Calculated properties

| crystal | case | method | remark | result |
|---|---|---|---|---|
| elementary step HI_ad → H_ad + I_ad on the Mo(110) surface in the presence of 4.5 coadsorbed N(CH$_3$)$_2$ per nm² | slab cell with a surface area of 1.12 nm² | optB88-vdW//rev-vdW-DF2 | the same calculation in rev-vdW-DF2 missed its lab check on clean surfaces' barriers; the layer rearranges into a higher form than its reference, and a lower one may exist; any barrier to entering the layer is left out; the saddle is mainly another motion than the bond's breaking | energy of the transition state relative to the gas-phase reactant -0.22 eV |
| reaction Ni(acac)2* → Ni(CH3C(O)CC(CH3)O)(acac)* + H* on Al/Ni-terminated NiAl(110) precovered with 3.0 C2H5 per nm² | 1.64 nm² cell, acac: acetylacetonate | RPBE//rev-vdW-DF2 | any barrier to entering the layer is left out | energy of the transition state relative to the gas-phase reactant 2.89 eV |
| reaction Ru(cymene)(chd)* → Ru(cyclo[CH2CHCHCHCHCH])(cymene)* + H* on Ru(10-15) precovered with 5.9 O per nm² | 1.69 nm² cell, chd: 1,3-cyclohexadiene, cymene: p-cymene | RPBE//rev-vdW-DF2 | the barrier may be far too high, as the path may not begin at the reactant's lowest pose; the layer rearranges into a higher form than its reference, and a lower one may exist; the search may have missed a lower arrangement of the layer | energy of the transition state relative to the gas-phase reactant 1.30 eV |
| the reaction ScCp2Cl* → ScCp2* + Cl* on Al/Sc-terminated Al3Sc(111) precovered with 6.9 Cl per nm² | 2.03 nm² cell | optB88-vdW//rev-vdW-DF2 | the same calculation in rev-vdW-DF2 missed its lab check on clean surfaces' barriers; the barrier may be too high, as the path starts above the reactants' lowest state; any barrier to entering the layer is left out | energy of the transition state relative to the gas-phase reactant -0.43 eV |
| loss of one H atom from adsorbed CH$_3$CH$_2$I to the Ir(111) surface, leaving CH$_3$CHI* and H*, at a PF$_3$ precoverage of 2.9 per nm² | slab cell with a surface area of 1.03 nm² | r2SCAN+rVV10//rev-vdW-DF2 | the same calculation in rev-vdW-DF2 missed its lab check on clean surfaces' barriers; any barrier to entering the layer is left out; further bonds break past the saddle | energy of the transition state relative to the gas-phase reactant -0.48 eV |
| reaction MoH2Cp2* → MoHCp2* + H* on Si-terminated tetragonal MoSi2(112) precovered with 4.8 I per nm² | slab cell with a surface area of 1.65 nm² | rev-vdW-DF2 | this method missed its lab check on clean surfaces' barriers; the surface itself rearranges; the layer rearranges into a higher form than its reference, and a lower one may exist; any barrier to entering the layer is left out | energy of the transition state relative to the gas-phase reactant -0.28 eV |
| reaction Ti(N(CH3)2)4* → Ti(CH3NCH2)(N(CH3)2)3* + H* on Si-terminated C54-TiSi2(111) precovered with 8.8 Cl per nm² | slab cell with a surface area of 1.82 nm² | rev-vdW-DF2 | this method missed its lab check on clean surfaces' barriers; the layer has a lower arrangement that the search missed; the surface itself rearranges; the layer rearranges into a higher form than its reference, and a lower one may exist; may include a further rebuilding of the surface | energy of the transition state relative to the gas-phase reactant 0.84 eV |
| reaction Rh(Me-amd)(CO)2* → Rh(Me-amd)(CO)* + CO* on Rh(111) precovered with 23.5 B per nm² | 1.57 nm² cell, Me-amd: N,N'-dimethylacetamidinate | rev-vdW-DF2 | this method missed its lab check on clean surfaces' barriers; the layer has a lower arrangement that the search missed; the surface itself rearranges; the search may have missed a lower arrangement of the layer | energy of the transition state relative to the gas-phase reactant -1.53 eV; energy of the transition state less that on the clean surface, both relative to the gas 1.84 eV |
| cleavage of NbCl$_5$* into NbCl$_4$* + Cl* on a NbSi$_2$(10-12) slab terminated by Si and pre-covered by 6.5 CH$_3$ per nm² | slab cell with a surface area of 1.53 nm² | rev-vdW-DF2 | this method missed its lab check on clean surfaces' barriers; the surface itself rearranges; the layer rearranges into a higher form than its reference, and a lower one may exist; may include a further rebuilding of the surface; getting through the layer probably has a higher barrier | energy of the transition state relative to the gas-phase reactant 0.07 eV |
| reaction Cu(Me-amd)* → Cu* + Me-amd* on Al-terminated θ-CuAl2(001) precovered with 15.7 Al per nm² | 1.46 nm² cell, Me-amd: N,N'-dimethylacetamidinate | RPBE//rev-vdW-DF2 | - | energy of the transition state relative to the gas-phase reactant -3.15 eV |
| SiH$_4$* → SiH$_3$* + H* over Ni/Si-terminated NiSi(111) carrying 1.9 dmap/nm² | 1.54 nm² cell, dmap: 1-dimethylamino-2-propoxide | optB88-vdW//rev-vdW-DF2 | the same calculation in rev-vdW-DF2 missed its lab check on clean surfaces' barriers; the layer has a lower arrangement that the search missed | energy of the transition state relative to the gas-phase reactant 0.00 eV |
| the reaction IrCl(CO)3* → Ir(CO)3* + Cl* on Si-terminated IrSi(011) (axes b < a < c) precovered with 19.1 Ir per nm² | 1.57 nm² cell | optB88-vdW//rev-vdW-DF2 | the same calculation in rev-vdW-DF2 missed its lab check on clean surfaces' barriers | energy of the transition state relative to the gas-phase reactant -3.33 eV |